Calculated properties

r2SCAN, against HSE06's band edges run on cubic calcium pyrotantalate in Fd-3m, phosphorus interstitial defect finished: donor level below the CBM = 1.31 eV, EA − EV = 2.44 eV, min(ET − EV, EC − ET) for the deepest defect level = 1.64 eV
r2SCAN+rVV10, against HSE06's band edges run on rhombohedral Ga7Te10 in R32, zinc on the gallium site finished: min(ET − EV, EC − ET) for the deepest defect level = 0.46 eV, donor level below the CBM = 1.18 eV, EA − EV = 0.46 eV, defect capture barrier Eb (classical) = 0.18 eV, photon energy at the acceptor emission maximum = 0.60 eV
r2SCAN+U run on K2Ni2TeO6 in C2/m finished: K0 = 92 GPa
the study of doping limits (r2SCAN, against HSE06's band edges) run on sillenite Bi12GeO20 finished: CBM energy minus n-type Fermi-level pinning energy = 0.62 eV, E_pin(p-type) − E_VBM = 1.22 eV
RPBE run on AcZn in Pm-3m, (110) surface (remark: on (110), next to Ac and Zn, at a higher saddle than the lowest, with the bond at 1.29 Å) finished: DFT-RPBE transition state energy for dissociative chemisorption of N2 = 0.824 eV
r²SCAN run on trigonal CoMoTi4 in P3m1 finished: atomic volume = 15.4 Å^3/atom
r²SCAN run on monoclinic AgAu4Sn in C2 finished: K0 = 121 GPa
the study of a defect (r2SCAN, along one configuration coordinate) run on tetragonal As2Mg in I4_122, chromium on the arsenic site finished: full width at half-maximum (FWHM) of the defect-related PL band at 300 K = 0.40 eV, Huang-Rhys factor of the defect = 69.4
r2SCAN+rVV10 run on HoMnO3 in Pnma finished: calculated density = 8.05 g/cc, decomposition energy (negative if stable) = -38 meV per atom
r2SCAN, for its lowest face run on Zr2AlGe in P21/m finished: surface formation energy per unit area = 1.66 J m-2, work function = 4.26 eV
r2SCAN+rVV10 run on Mg2ZnTe3 in Cc finished: calculated density = 4.35 g/cc, decomposition energy (negative if stable) = 14 meV per atom, cohesive energy per atom = 2.99 eV atom⁻¹
r2SCAN+rVV10 run on (100) orthorhombic B3BrO10Pb6 surface in Pbcm finished: surface formation energy = 0.41 J m-2
r²SCAN run on Ba2LaRuO6 in C2/m, interstitial He finished: Eb of one added He atom = -1.10 eV, lattice volume expansion due to a single helium interstitial = 4.8 Å3, difference in total cell magnetic moment (with minus without one interstitial He atom) = 0.00 μ_B
r2SCAN+rVV10 run on orthorhombic AgAlNa2P2 in Ibam finished: hydrogenic donor ionization energy ED = 16.3 meV, donor Bohr radius = 33.3 Å, ε_static (point-charge screening) = 13.3
HSE run on Ca23PbGe4O32 in Cmmm finished: calculated band gap = 2.72 eV
r²SCAN run on Ta4W2Mo3 in P-3m1, (11-20) surface finished: surface formation energy = 3.02 J m-2